Calculated properties

1. CrNi2 (space group Immm), lattice fixed to that of MoNi2: HISS calculated band gap 0.0 eV
2. δ-NOTa, biaxially strained by -4.5% in the (001) plane: HSE06 calculated band gap 3.2 eV [lab value: unstrained NOTa (P21/c): band gap = 2.5 eV (approximate value)]
3. In4Se5S (space group Cm), -1.2% uniaxial strain along [010]: HSE06+D3(BJ) calculated band gap 1.1 eV
4. Hg5SSeTe3 (space group R3m), +2% uniaxial deformation along [0001]: HSE06 calculated band gap 0.0 eV
5. MoSe3Te3Zr2 (space group Cm): r2SCAN+rVV10 (remark: not the ground state) calculated band gap 0.0 eV
6. Au2MgMo (space group P4/mmm), lattice fixed to that of MgMoIr2: HSE06 calculated band gap 0.0 eV
7. Ge2PbSi (space group C2/m), +2% uniaxial deformation along [010]: r²SCAN calculated band gap 0.0 eV
8. As2CsRbZn2 (space group P-3m1): Hartree-Fock calculated band gap 6.3 eV